Relaxed structures from a DFT study of CH on Se's site in free-standing monolayer 2H-MoSe2

They can include metastable forms and reference structures, such as a clean host or a free molecule. Learned potentials proposed many of the starting structures, and made any amorphous part.

A slab (CHMo36Se71, charge +1), relaxed in HSE06:
109
Lattice="19.6876 0 0 -9.8438 17.05 0 0 0 19" pbc="T T F"
Se 0.001 1.893 7.535
Se 3.281 1.89 7.709
Se 6.565 1.897 7.746
Se 13.116 1.894 7.737
Se 16.398 1.894 7.686
Se 4.934 4.736 7.731
Se 14.761 4.736 7.738
Se -1.65 4.75 7.672
Se 1.65 4.761 7.661
Se -3.287 7.586 7.736
Se 0 7.588 7.729
Se 3.285 7.58 7.743
Se -1.646 10.423 7.749
Se 1.642 10.427 7.744
Se 9.848 13.248 7.729
Se -6.565 13.258 7.748
Se 3.274 13.257 7.746
Se 6.564 13.258 7.746
Se -8.194 16.102 7.705
Se -4.904 16.091 7.723
Se 4.91 16.094 7.726
Se 8.184 16.085 7.671
Se 9.846 1.894 7.758
Se 8.205 4.734 7.761
Se 11.483 4.738 7.758
Se 6.568 7.581 7.754
Se 9.847 7.574 7.763
Se 13.12 7.578 7.756
Se -4.923 10.416 7.758
Se 4.925 10.416 7.755
Se 8.202 10.413 7.755
Se 11.486 10.418 7.759
Se -3.28 13.261 7.755
Se 0 13.259 7.755
Se -1.642 16.102 7.757
Se 1.637 16.105 7.753
Mo 16.427 -0.002 9.344
Mo -0.037 0.082 9.289
Mo -1.559 2.812 9.273
Mo 1.545 2.846 9.285
Mo 0.007 5.647 9.338
Mo 6.548 0.003 9.398
Mo 9.842 0 9.408
Mo 13.135 0.006 9.392
Mo 4.903 2.845 9.377
Mo 8.201 2.837 9.408
Mo 11.493 2.841 9.407
Mo 14.78 2.826 9.371
Mo -3.259 5.674 9.368
Mo 3.269 5.652 9.368
Mo 6.555 5.687 9.402
Mo 9.844 5.68 9.414
Mo 13.131 5.682 9.402
Mo -1.644 8.518 9.389
Mo 1.639 8.529 9.388
Mo 4.922 8.517 9.403
Mo 8.206 8.523 9.412
Mo 11.485 8.526 9.413
Mo 14.767 8.515 9.405
Mo -6.56 11.369 9.407
Mo -3.284 11.368 9.406
Mo -0.001 11.36 9.403
Mo 3.282 11.366 9.402
Mo 6.566 11.369 9.403
Mo 9.839 11.371 9.402
Mo -4.929 14.217 9.398
Mo -1.639 14.206 9.407
Mo 1.643 14.209 9.404
Mo 4.916 14.209 9.39
Mo 8.228 14.23 9.37
Mo 11.465 14.223 9.377
Mo -6.547 17.037 9.362
C 0.02 1.871 10.376
Se 3.182 1.904 10.979
Se 6.533 1.9 11.047
Se 13.153 1.894 11.047
Se 16.506 1.901 10.977
Se -1.599 4.654 10.986
Se 1.602 4.669 11.004
Se 4.901 4.725 11.038
Se 14.795 4.718 11.027
Se 0.002 7.535 11.015
Se 3.266 7.549 11.033
Se -3.267 7.553 11.043
Se -6.584 13.284 11.043
Se 6.581 13.288 11.033
Se 9.842 13.281 11.041
Se -4.939 16.11 11.048
Se 4.954 16.117 11.025
Se -8.257 16.178 10.987
Se 8.242 16.168 11.003
Se 9.847 1.893 11.059
Se 8.193 4.733 11.058
Se 11.495 4.734 11.06
Se 6.558 7.576 11.06
Se 9.846 7.575 11.066
Se 13.13 7.571 11.061
Se -4.921 10.415 11.058
Se -1.641 10.407 11.051
Se 1.641 10.412 11.053
Se 4.923 10.417 11.053
Se 8.202 10.425 11.059
Se 11.483 10.428 11.058
Se -3.288 13.266 11.054
Se 0.004 13.256 11.056
Se 3.286 13.263 11.053
Se -1.651 16.106 11.054
Se 1.652 16.108 11.051
H 0.032 1.875 11.465
